{"compound": "Bi5SbTe4S5", "space_group": "Cm", "method": "r²SCAN+D4", "remark": "doubtful: it includes the strain energy of another functional's geometry", "alloy formation enthalpy from the Cm parent compounds Bi5SbTe9 and Bi5SbS9 [meV/atom]": 23.07}